Calculated properties

The (101) surface of tetragonal ordered Hf0.5Zr0.5O2 (P-4m2) (O-terminated, with O and HfZr beneath, from the bulk band edges) was studied in r2SCAN, where its ionization potential equals 7.53 eV.